crystal & case & functional & remark & result \\
\hline
antiparallel CaBr$_{2}$ bilayer (CdI$_{2}$ structure type) for the AbC AcB-to-AbC BaC sliding transition & anion positions in capital letters, lowest atomic plane first & r²SCAN+rVV10 & not checked against measurements & change in the electrostatic potential discontinuity, top-side minus bottom-side vacuum 77.6 mV; switchable 2D polarization (half the absolute change in out-of-plane dipole moment per unit area) 0.344 pC/m; interlayer adhesion energy 9.45 meV/Å²; potential energy barrier for sliding one layer over the other 15.03 meV per unit cell; areal sliding energy barrier 0.973 meV/Å²; critical shear stress for interlayer sliding 205 MPa \\
bilayer of H-MoSTe (S-Mo-Te from the bottom) sliding from AbA BaB to AbA CbC stacking & anion positions in capital letters, lowest atomic plane first & r²SCAN+rVV10 & not checked against measurements; rough, as the gap is nearly or fully closed & change in the electrostatic potential discontinuity, top-side minus bottom-side vacuum -8.1 mV; switchable 2D polarization (half the absolute change in out-of-plane dipole moment per unit area) 0.036 pC/m; layer-layer binding energy in the AbA BaB registry 23.12 meV/Å²; activation barrier E$_{a}$ for lateral sliding from the AbA BaB stacking order 26.94 meV per unit cell; sliding barrier per area (initial stacking AbA BaB) 2.772 meV/Å²; barrier to interlayer slip out of AbA CbC stacking 4.58 meV per unit cell \\
bilayer of α-In2Se3-type Al2Te3 (fourfold side down) sliding from AbBcA BcCaB to AbBcA CaAbC stacking & anion positions in capital letters, lowest atomic plane first & optB86b-vdW & not checked against measurements; rough, as the gap is nearly or fully closed & change in the electrostatic potential discontinuity, top-side minus bottom-side vacuum 23.2 mV; switchable 2D polarization (half the absolute change in out-of-plane dipole moment per unit area) 0.103 pC/m \\
a bilayer of GaSe-type GaInS2 (S-In-Ga-S from the bottom) on HfSe2 sliding from AbC AbbA to AbC BccB stacking & sites lettered from the bottom, anions in capitals, strained to a common lattice & HSE06-D3(BJ) on r²SCAN+rVV10 geometries & not checked against measurements & change in the electrostatic potential discontinuity, top-side minus bottom-side vacuum -33.6 mV; switchable 2D polarization (half the absolute change in out-of-plane dipole moment per unit area) 0.149 pC/m \\
antiparallel bilayer of H-WTe2 on ZrS2 sliding from AbC AcA to AbC BaB stacking & registry given bottom first, anions in caps, strained to a shared lattice constant a & LDA & not checked against measurements; rough, as the gap is nearly or fully closed & change in the electrostatic potential discontinuity, top-side minus bottom-side vacuum -58.1 mV; switchable 2D polarization (half the absolute change in out-of-plane dipole moment per unit area) 0.257 pC/m; sliding barrier (out of AbC AcA stacking) 52.67 meV per unit cell; sliding barrier per area (out of AbC AcA stacking) 4.870 meV/Å²; sliding barrier out of AbC BaB stacking 0.80 meV per unit cell; peak interlayer shear stress (out of AbC AcA stacking) 825 MPa \\
bilayer In$_{2}$S$_{3}$ in the α-In$_{2}$Se$_{3}$ structure, fourfold sides pointing away from the interface, on the sliding path from AbBcA BaCcB to AbBcA CbAaC stacking & compressive normal stress of 8 GPa across the layers, letters run bottom to top, capital letters denote anions & HSE06-D3(BJ) on r²SCAN+rVV10 geometries & not checked against measurements; a layer's own planes slip at some shifts, so it may keep its form only by symmetry & change in the electrostatic potential discontinuity, top-side minus bottom-side vacuum 18.2 mV; switchable 2D polarization (half the absolute change in out-of-plane dipole moment per unit area) 0.080 pC/m \\